DFT results

Calculations on AuAg<sub>7</sub>InSn (Pm) with DFT-PBEsol yield a D(E) averaged from about 0.2 eV below to about 0.2 eV above E<sub>F</sub> of 0.308 states/eV per atom.

Calculations on ordered Ta<sub>0.5</sub>Nb<sub>0.5</sub>N (P-3m1) ([1-100]–[0001] shear strain: +0.75%) with DFT-PBE yield a D(E) averaged from about 0.2 eV below to about 0.2 eV above E<sub>F</sub> of 0.203 states/eV per atom.

Calculations on Pb2Ge2S3Se3 (C2/m) with SCAN yield a D(E) averaged from about 0.2 eV below to about 0.2 eV above E<sub>F</sub> of 0.372 states/eV per atom.

With PBE+D3(BJ), we obtain for CaTiO<sub>2</sub>I<sub>2</sub> (P4mm) (at 2 GPa) a D(E) averaged from about 0.2 eV below to about 0.2 eV above E<sub>F</sub> of 0.132 states/eV per atom.

With DFT (r2SCAN), we obtain for RuNi (P4/mmm) a D(E) averaged from about 0.2 eV below to about 0.2 eV above E<sub>F</sub> of 1.228 states/eV per atom and a ⟨v<sub>F</sub>⟩ of 4.088 10⁵ m/s.

With SCAN, we obtain for Fe5Mn3 (Im-3m) a D(E) averaged from about 0.2 eV below to about 0.2 eV above E<sub>F</sub> of 0.930 states/eV per atom, a spin polarization P close to the Fermi level of 40.29 % and a largest local spin magnetic moment μ<sub>spin</sub> of 2.340 μB.

Calculations on Pb2ZrNbO6 (P4/mmm) with TPSS yield a D(E) averaged from about 0.2 eV below to about 0.2 eV above E<sub>F</sub> of 0.333 states/eV per atom.

Calculations on PtPdNi<sub>2</sub> (C2/m) (uniaxially strained by -2% along [100]) with BLYP yield a D(E) averaged from about 0.2 eV below to about 0.2 eV above E<sub>F</sub> of 1.517 states/eV per atom, a ⟨v<sub>F</sub>⟩ of 2.389 10⁵ m/s, a spin polarization P close to the Fermi level of -74.60 %, a largest local spin magnetic moment μ<sub>spin</sub> of 0.820 μB, a strain energy per atom of 3.401 meV per atom and a uniaxial stress (tension positive) of -3.921 GPa.